Computed values

compound, symmetry, theory, incompressibility [GPa]
cubic As3B4N, "P-43m, no. 215", PBEsol, 169